Simulation summary

tetragonal MgSc3Ir2(110) slab (space group P4/mmm), 8.8 Å thick by r2SCAN+SOC (remark: doubtful) => density of states within about 0.2 eV of the Fermi energy 0.785 states/eV per atom
orthorhombic magnesium sesquicarbide (space group Pnnm), Re_{Mg}, dopant: Re, 6.25% by LDA => theoretical largest eigenvalue gap in the neighborhood of the Fermi level 0.287 eV, theoretical energy gap between occupied and unoccupied states 0.000 eV
tetragonal Ag2Sn (space group I4/mmm) by OFR2 (remark: doubtful: it includes the strain energy of another functional's geometry) => formation energy per atom 0.1 eV per atom
NaSmSe2 (space group R-3m), (11-20) surface, 6.3 Å film by PBEsol => work function φ 4.3 eV
Ca2Hf3O8 (space group C2/m) by N12 => mean electronic dielectric constant ε∞ 3.692, long-wavelength refractive index n∞ averaged over polarisation directions 1.921
monoclinic TiNb2C2(110) slab (space group C2/c), 13.3 Å thick by HSE06 => density of states within about 0.2 eV of the Fermi energy 0.346 states/eV per atom
monoclinic Ta5WCN5 (space group Pm), V_{N}^{0} (site 1 of 5), vs. pure elements, 24 atoms/cell by r²SCAN => defect formation energy 3.3 eV
orthorhombic Pd6AgGa2 (space group Fmmm) by vdW-DF-cx => density of states within about 0.4 eV of the Fermi energy 0.367 states/eV per atom